DFT results

dried non-crystalline SiO2 featuring exposed, strained Si sites and free OH groups at an areal density of 1.4 nm⁻², SiH4 adsorbed, cell footprint 1.45 nm² by r²SCAN+rVV10 (remark: one patch of a glass that a learned potential made; the slab has a lower form) => shortest distance from the molecule's H to the surface's H 2.15 Å, net Bader charge of the adsorbed molecule 0.02 e
interstitial hydrogen in amorphous InGaZnO4 quenched at 3 K/ps, number of atoms: 168, sample index: 6 by r²SCAN + transition-state theory (remark: a learned potential made the glass; the activation energy is too high, to judge by measurements) => activation energy of the defect's diffusivity (charge +1, 100 to 400 °C) 1.48 eV, log10 of the diffusivity's Arrhenius prefactor in cm²/s (charge +1, 100 to 400 °C) -0.4